Computed values

| Compound | Space group | System | Functional | Calculated VBM–CBM gap [eV] | experiment |
|---|---|---|---|---|---|
| CdSe$_3$TeZn$_3$ | Pmm2 | strained +3.6% in shear between [010] and [100] | PBE0@PBE | 2.28 | - |
| cubic NaO3Br | P213, no. 198 | same cell size and shape as NaO3Cl | revPBE | 4.47 | unstrained NaO3Br (P213): optical gap = 4.85 eV (single crystal, fundamental absorption, indirect transitions, optical absorption) |
| silver(I) sulfide | Cmcm | +3% uniaxial deformation along [100] | PBEsol | 0.54 | unstrained Ag2S (P21/c): band gap = 1.1 eV (approximate value) |
| Cl$_2$CoN$_2$Ni | Amm2 | keeping the NiZnN$_2$Cl$_2$ lattice | rev-vdW-DF2 | 0.00 | - |
| CuIO$_4$ | I$\bar{4}$2m | keeping the AgO$_4$I lattice | PBE+D3(BJ) | 0.00 | - |
| CoNbRu$_2$ | P4/mmm | - | r2SCAN | 0.00 | - |
| GeSi$_{11}$ | P$\bar{4}$m2 | +1.2% equibiaxial strain in (001) | LDA | 0.27 | - |
| Fe3PbSn | R-3m | +3.6% shear strain between [0001] and [1-100] | PBE | 0.00 | - |